Calculated properties

r2SCAN predicts that Cs3AgTe2O8 (space group P-3m1) has a conduction-band effective mass parallel to the ab plane of 0.46 m₀ and an electron effective mass along c of 0.54 m₀.
r2SCAN+U predicts that Mn2O16P5 (space group No. 13) has a conduction-band effective mass at 7° from [101] of 4.3 m₀, an electron effective mass along [010] of 20 m₀ and an electron m* at 22° relative to the a axis of 32 m₀.